| crystal | symmetry | theory | remark | calculated band-gap energy [eV] | measured |
|---|---|---|---|---|---|
| HoAgZrS4 | Imma | hybrid DFT (HSE06) | 4f levels left out | 1.4 | - |
| Ce2O2(CN2) | P63/mmc | hybrid DFT (HSE06) | - | 3.2 | - |
| ClCs3FH | P2_1/m, #11 | r2SCAN+rVV10 | - | 3.6 | - |
| AgC2N2Na | C2/c, #15 | hybrid DFT (HSE06) | - | 3.7 | - |
| Br3FHg2 | C2/m, #12 | hybrid DFT (HSE06) | - | 3.2 | - |
| S4Tl4Zr | P-1, #2 | hybrid DFT (HSE06) | - | 2.1 | - |
| rubidium tetrabromopalladate | P4/mmm, #123 | hybrid DFT (HSE06) | - | 2.7 | - |
| zirconium diselenide | I4/m, #87 | hybrid DFT (HSE06) | - | 1.3 | ZrSe2 (phase not stated): band gap 1.2 eV (single crystal, 298 K, indirect, E perpendicular to c, optical transmission) |
| KSi | I41/acd | hybrid DFT (HSE06) | - | 1.8 | - |
| Ca3P6Th2Zr | C2/m, #12 | hybrid DFT (HSE06) | - | 0.5 | - |
| Cl4Cs2F2Ru | I4/mmm, #139 | hybrid DFT (HSE06) | - | 2.4 | - |
| FeO12P3TiZn | R3c, #161 | hybrid DFT (HSE06) | - | 4.2 | - |
| CuK3O3 | P-1, #2 | hybrid DFT (HSE06) | - | 2.7 | - |
| AcO6PdTa | P-31c, #163 | hybrid DFT (HSE06) | - | 3.5 | - |
| BiCuPtS3 | P2_12_12_1, #19 | hybrid DFT (HSE06) | - | 1.3 | - |
| AlF6Fe | R-3, #148 | GW (G0W0 from r2SCAN) | - | 7.0 | - |
| Hf4RuZn3 | P4/mmm, #123 | DFT (r2SCAN) | - | 0.0 | - |
| AuI3Sr3 | P2_1/m, #11 | r2SCAN+rVV10 | - | 0.0 | - |
| CrF9Ti2 | C2, #5 | hybrid DFT (HSE06) | - | 2.7 | - |
| NaPb2ScCl8 | P2/m | r2SCAN+rVV10 | - | 3.3 | - |
| CoCrMgS4 | Imma, #74 | hybrid DFT (HSE06) | - | 1.9 | - |
| Cs2Np2Te6U | C2/m, #12 | r2SCAN+rVV10 | - | 0.0 | - |
| Br4NaPm | P2/m, #10 | hybrid DFT (HSE06) | 4f levels left out | 4.2 | - |
| AuRbS3Zr | P2_1/m, #11 | hybrid DFT (HSE06) | - | 0.5 | - |
| antiperovskite NNd3Sn | - | r2SCAN+rVV10 | 4f levels left out | 0.0 | - |
| As2Be2KLi | P-3m1, #164 | hybrid DFT (HSE06) | - | 1.9 | - |
| Sr16Mn8O29 | P1 | hybrid DFT (HSE06) | - | 2.7 | - |
| Al9BCaO18Zr | P6_3/m, #176 | hybrid DFT (HSE06) | - | 6.7 | - |
| Au14InPd | Amm2, #38 | DFT (r2SCAN) | - | 0.0 | - |
| PSScSe3 | P-1, #2 | hybrid DFT (HSE06) | - | 2.1 | - |
| CoVTe4 | P2/m | hybrid DFT (HSE06) | - | 0.0 | - |
| AgBr8Mn2Rb3 | P-3m1, #164 | hybrid DFT (HSE06) | - | 3.7 | - |